| Formula | Space group | Functional | Volume [Å³ per atom] |
|---|---|---|---|
| AuNa$_{4}$IBrCl | P2/m | LDA | 25 |
| BiAgO$_{2}$ | P2$_{1}$/m | mBEEF | 19 |